With r2SCAN meta-GGA, we obtain for an O atom (bonded to 2 Ga and 1 Zn; 3.48 Å from the defect) at interstitial H (charge +1; as a hydroxyl; nearest metals Ga at 2.4 Å, Zn at 2.5 Å, Zn at 2.7 Å, Zn at 2.7 Å and Zn at 3.2 Å) in a-InGaZnO4 at a low density of 4.75 g/cm³ (remark: such values missed their lab check; a learned potential made the glass) a C_Q(¹⁷O) of 4.85 MHz and an EFG tensor asymmetry of 0.44.